Calculated properties

Task: estimate the DFT-r2SCAN result for K3Cu3Th2S7 in Cmcm.
Answer: minimum Cu–S interatomic distance 2.32 angstrom, minimum Th–S interatomic distance 2.77 angstrom and minimum K–S interatomic distance 3.14 angstrom

Task: estimate the r2SCAN+rVV10 result for La6GeAs3P2 in C2/m, no. 12.
Answer: La 5d orbital occupancy per atom 1.9, La 4f orbital occupancy per atom 0.2, barycentre of the filled part of the La 4f band referenced to the Fermi energy -1.06 eV, Ge 4s orbital occupancy per atom 1.5, barycentre of the filled part of the Ge 4s band referenced to the Fermi energy -7.08 eV and Ge 4p orbital occupancy per atom 3.0

Task: estimate the DFT-r2SCAN result for KBe4SbO7 in P63mc, no. 186.
Answer: r²SCAN bandgap excluding SOC 4.37 eV

Q: What does DFT-r2SCAN give for Ti2AlN in R-3m, no. 166?
A: The PDOS(EF) of titanium 3d orbitals per eV per atom of Ti is 0.75, the PDOS(EF) of aluminum 3p orbitals per eV per atom of Al is 0.13 and the PDOS(EF) of nitrogen 2p orbitals per eV per atom of N is 0.042.

Task: estimate the r2SCAN+rVV10 result for C4H8ClF2NO2 in P21/c.
Answer: electron effective mass along [010] 3.9 m_e, electron effective mass at 17° from the c axis 4.1 m_e and effective electron mass at 17° to the a* axis 13 m_e

Task: estimate the DFT-r2SCAN result for PtZn4 in I4/m, no. 87.
Answer: plasma energy 6.61 eV, rms electron group velocity at EF 10.6 ×10⁵ m/s, ρλ 12.5 ×10⁻¹⁶ Ω m², minimum unscreened plasma frequency 6.36 eV, largest principal value of ωp 6.73 eV and ρλ product along the best axis 12.1 ×10⁻¹⁶ Ω m²

Task: estimate the r2SCAN+rVV10 result for K2NiCrSe4 in Fddd, no. 70.
Answer: magnetization M 0.00 μB/atom

Q: What does DFT-r2SCAN give for Mo2RhIr5 in Amm2, no. 38?
A: The lightness (L*) is 83, the color coordinate a* is 0.00, the CIE b* is -2 and the metric chroma C*ab is 2.

Q: What does DFT-r2SCAN give for ZrFe2Pd8 in C2/m, no. 12?
A: The plasma energy is 3.00 eV, the rms electron group velocity at EF is 3.09 ×10⁵ m/s, the ρλ is 20.2 ×10⁻¹⁶ Ω m², the minimum unscreened plasma frequency is 2.82 eV, the largest principal value of ωp is 3.33 eV and the ρλ product along the best axis is 18.1 ×10⁻¹⁶ Ω m².

Task: estimate the DFT-r2SCAN result for Zr5Ru6Sn in Immm, no. 71.
Answer: mean imaginary part of the interband dielectric function from 800 to 2500 nm 30

Task: estimate the r2SCAN+rVV10 result for C26H20B2Cl2N4O4 in P-1, no. 2.
Answer: formation energy from the elements -0.24 eV per atom

Q: What does DFT-r2SCAN give for BaPtGa3 in I4mm, no. 107?
A: The bulk modulus B is 71 GPa.